PBEsol gives Y12Hf15N28 (space group R-3m) a weighted surface energy of the Wulff shape of 1.03 J/m2, a fraction of the Wulff shape covered by the predominant {hkl} family of 71 %, a flatness of the Wulff construction of 4.47, a crystal elongation from the Wulff construction of 1, an ECS sphericity of 0.62 and an E<sub>f</sub> of a 5 nm nanoparticle of -1.735 eV per atom.
r2SCAN predicts that Nb<sub>4</sub>W<sub>5</sub> (space group Im-3m) (face: (4 3 1)) has a weighted surface energy of the Wulff shape of 2.92 J/m2, a flatness of the Wulff construction of 1, a crystal elongation from the Wulff construction of 1, an ECS sphericity of 0.94 and an E<sub>f</sub> of a 5 nm nanoparticle of 0.347 eV per atom.
r2SCAN gives AlVW2O10 (space group P-4) a weighted surface energy of the Wulff shape of 0.48 J/m2, a fraction of the Wulff shape covered by the predominant {hkl} family of 51 %, a flatness of the Wulff construction of 3.3, a crystal elongation from the Wulff construction of 1, an ECS sphericity of 0.75 and an E<sub>f</sub> of a 5 nm nanoparticle of -2.444 eV per atom.
r2SCAN gives Co2AlSi (space group Fm-3m) a weighted surface energy of the Wulff shape of 1.95 J/m2, a flatness of the Wulff construction of 1, a crystal elongation from the Wulff construction of 1, an ECS sphericity of 0.90 and an E<sub>f</sub> of a 5 nm nanoparticle of -0.342 eV per atom.
r2SCAN predicts that Ni<sub>8</sub>Cd<sub>2</sub>Zn<sub>5</sub>Al<sub>2</sub> (space group I4/mmm) has a weighted surface energy of the Wulff shape of 1.21 J/m2, a fraction of the Wulff shape covered by the predominant {hkl} family of 45 %, a flatness of the Wulff construction of 1.96, a crystal elongation from the Wulff construction of 1, an ECS sphericity of 0.83 and an E<sub>f</sub> of a 5 nm nanoparticle of -0.166 eV per atom.
r2SCAN predicts that TiWO<sub>5</sub> (space group C2/m) (remark: with most of the surface rearranged) has a weighted surface energy of the Wulff shape of 0.43 J/m2, a fraction of the Wulff shape covered by the predominant {hkl} family of 56 %, a flatness of the Wulff construction of 1.05, a crystal elongation from the Wulff construction of 1.84, an ECS sphericity of 0.83 and an E<sub>f</sub> of a 5 nm nanoparticle of -2.633 eV per atom.
PBEsol predicts that Bi<sub>3</sub>O<sub>4</sub>F (space group I23) (remark: with most of the surface rearranged) has a weighted surface energy of the Wulff shape of 0.48 J/m2, a fraction of the Wulff shape covered by the predominant {hkl} family of 53 %, a flatness of the Wulff construction of 1, a crystal elongation from the Wulff construction of 1, an ECS sphericity of 0.95 and an E<sub>f</sub> of a 5 nm nanoparticle of -1.397 eV per atom.
r2SCAN predicts that Li3Co4Al5 (space group P4/mmm) has a weighted surface energy of the Wulff shape of 0.96 J/m2, a fraction of the Wulff shape covered by the predominant {hkl} family of 62 %, a flatness of the Wulff construction of 3.32, a crystal elongation from the Wulff construction of 1 and an ECS sphericity of 0.73.
r2SCAN+rVV10 predicts that Li<sub>3</sub>AlN<sub>2</sub> (lithium aluminum nitride) (space group Ia-3) has a weighted surface energy of the Wulff shape of 1.28 J/m2, a flatness of the Wulff construction of 1, a crystal elongation from the Wulff construction of 1 and an E<sub>f</sub> of a 5 nm nanoparticle of -0.926 eV per atom.
r2SCAN predicts that Pt<sub>6</sub>SnTe (space group I4mm) (remark: with most of the surface rearranged) has a weighted surface energy of the Wulff shape of 0.27 J/m2, a fraction of the Wulff shape covered by the predominant {hkl} family of 85 %, a flatness of the Wulff construction of 10.66, a crystal elongation from the Wulff construction of 1 and an ECS sphericity of 0.43.
r2SCAN+rVV10 gives BaGa<sub>2</sub>Se<sub>4</sub> (space group I422) a weighted surface energy of the Wulff shape of 0.46 J/m2, a fraction of the Wulff shape covered by the predominant {hkl} family of 46 %, a flatness of the Wulff construction of 1, a crystal elongation from the Wulff construction of 1.78, an ECS sphericity of 0.89 and an E<sub>f</sub> of a 5 nm nanoparticle of -1.156 eV per atom.
r2SCAN predicts that RbZr6O12 (space group R-3) has a weighted surface energy of the Wulff shape of 0.89 J/m2, a fraction of the Wulff shape covered by the predominant {hkl} family of 29 %, a flatness of the Wulff construction of 1, a crystal elongation from the Wulff construction of 1.02, an ECS sphericity of 0.94 and an E<sub>f</sub> of a 5 nm nanoparticle of -3.295 eV per atom.
r2SCAN gives KBa<sub>3</sub>Hf<sub>2</sub>NbO<sub>10</sub> (space group Amm2) a weighted surface energy of the Wulff shape of 0.62 J/m2, a fraction of the Wulff shape covered by the predominant {hkl} family of 60 % and a flatness of the Wulff construction of 2.66.
r2SCAN gives CsRu<sub>8</sub>Si<sub>6</sub>As<sub>2</sub> (space group P4/mmm) a weighted surface energy of the Wulff shape of 0.72 J/m2, a fraction of the Wulff shape covered by the predominant {hkl} family of 68 %, a flatness of the Wulff construction of 4.42, a crystal elongation from the Wulff construction of 1, an ECS sphericity of 0.66 and an E<sub>f</sub> of a 5 nm nanoparticle of -0.443 eV per atom.
r2SCAN predicts that Tl2ZnB2O5 (space group C2) has a weighted surface energy of the Wulff shape of 0.24 J/m2 and a fraction of the Wulff shape covered by the predominant {hkl} family of 61 %.
r2SCAN gives Ti<sub>4</sub>AlPbC<sub>2</sub> (space group P6<sub>3</sub>/mmc) (face: (0 0 1)) a weighted surface energy of the Wulff shape of 1.55 J/m2, a fraction of the Wulff shape covered by the predominant {hkl} family of 40 %, a flatness of the Wulff construction of 1.29, a crystal elongation from the Wulff construction of 1, an E<sub>f</sub> of a 5 nm nanoparticle of -0.516 eV per atom and a {0001} Wulff area fraction of 34 %.